First-principles data

vdW-DF3-opt2 gives HgI2 (Pa-3, No. 205) a magnetic moment per atom of 0.00 μB/atom. DFT (PBE) predicts that TiFeSi (Ima2) has a magnetic moment per atom of 0.05 μB/atom. r²SCAN+D4 gives C3S2Cl3F (P-1, No. 2) a magnetic moment per atom of 0.00 μB/atom. DFT (r2SCAN) predicts that Re5OsC2 (P-3m1, No. 164) has a magnetic moment per atom of 0.00 μB/atom. DFT (PBE) predicts that BaZrN2 (P4/nmm) has a magnetic moment per atom of 0.00 μB/atom. r²SCAN+U gives KMn5O10 (P-1, No. 2) a magnetic moment per atom of 0.62 μB/atom. optB86b-vdW predicts that marcasite-type RuSb2 (Pnnm, No. 58) has a magnetic moment per atom of 0.00 μB/atom. DFT (r2SCAN) predicts that Sr2Mn3As2O2 (I4/mmm) has a magnetic moment per atom of 0.00 μB/atom. DFT (PBE) predicts that YRhAs (P-62m, No. 189) has a magnetic moment per atom of 0.00 μB/atom. r²SCAN+rVV10 gives SnCl2 (Amm2) a magnetic moment per atom of 0.00 μB/atom. r²SCAN+rVV10 gives Ba2InTaO6 (P4/mmm, No. 123) a magnetic moment per atom of 0.00 μB/atom. Experiment gives GdFeO3 (Pnma) a saturation moment per atom of 0.0098 μB (orthoferrite, in a saturating field, weak ferromagnetic moment of canted antiferromagnet). DFT (PBE) predicts that orthorhombic GdFeO3 has a magnetic moment per atom of 0.00 μB/atom. r²SCAN+rVV10 gives YCl2F (P63/mmc) a magnetic moment per atom of 0.00 μB/atom. r²SCAN+rVV10 predicts that NbCl5 (P-1, No. 2) has a magnetic moment per atom of 0.00 μB/atom. DFT (r2SCAN) predicts that Ba5Pt2Bi (I4/mcm, No. 140) has a magnetic moment per atom of 0.00 μB/atom. r²SCAN+rVV10 gives CsIrO2 (R-3m, No. 166) a magnetic moment per atom of 0.00 μB/atom.